Calculated properties

Calculations on orthorhombic Pt2RhZn (No. 25) with r²SCAN yield an electron-phonon interaction constant lambda of 0.739 and an electronic mean free path ℓ at room temperature of 3.113 nm. Calculations on hexagonal LiAuC2 (No. 187) with PBEsol yield a lowest ω_opt(Γ) (< 0 if imaginary) of 132.9 cm^-1, a ⟨ε∞⟩ of 6.088 and a directionally averaged long-wavelength refractive index of 2.467. Calculations on cubic TiFeNiAl (No. 216) with OFR2 yield a magnetization M of 0.25 μB/atom. With M05, we obtain for CsMgP (P4/nmm) a calculated minimum direct band gap of 2.926 eV. With B3LYP+SOC, we obtain for tetragonal Ag2CdSiSe4 (No. 121) (ε_[001] = -1%, uniaxial) a calculated E_gap of 1.44 eV. With HSE12s, we obtain for rhombohedral Zr2VAl3 (No. 166) (ε_[0001] = +2.4%, uniaxial) a calculated E_gap of 0.00 eV. With vdW-DF2, we obtain for tetragonal V3S2 (No. 139) a calculated E_gap of 0.00 eV. With PET-MAD-S 1.6 (machine-learned potential), we obtain for tetragonal HfTi5C3N3 (No. 99) (remark: without LO-TO splitting) a highest phonon wavenumber at q = 0 (without LO–TO splitting) of 640 cm^-1. With PBEsol, we obtain for cubic AgSnBi (No. 216) an elastic stiffness constant C44 of 4.37 GPa, a VRH Poisson's ratio of 0.443, a vL (polycrystal) of 2.885 km s⁻¹, a polycrystalline transverse sound velocity of 0.925 km s⁻¹ and a ΘD (elastic) of 105.2 K. Calculations on MgCd5Te6 (C222) with LDA yield a calculated minimum direct band gap of 0.702 eV. Calculations on orthorhombic ordered Sc0.25In0.5Al0.25N (No. 38) with r²SCAN (remark: without LO-TO splitting) yield a highest phonon wavenumber at q = 0 (without LO–TO splitting) of 656 cm^-1. Calculations on orthorhombic Sc4AsTe3 (No. 65) with PET-OMAD-S (machine-learned potential) (remark: without LO-TO splitting) yield a highest phonon wavenumber at q = 0 (without LO–TO splitting) of 251 cm^-1. Calculations on Sr2MgAl3 (Cm) with MACE-MPA-0 (machine-learned potential) yield a formation energy from the elements of -0.20 eV atom⁻¹. Calculations on trigonal MgPbSnS3 (No. 156) with PBEsol yield a lowest ω_opt(Γ) (< 0 if imaginary) of 56.43 cm^-1. Calculations on trigonal BaMg2AsSb (No. 156) with PET-OMAD-S (machine-learned potential) yield a V/N of 29.0 Å³/atom. With PBEsol, we obtain for tetragonal MgSnN2 (No. 122) (ε_[100] = +2%, uniaxial) an elastic strain energy of 1.475 meV atom⁻¹ and a tension-positive uniaxial stress of 1.842 GPa.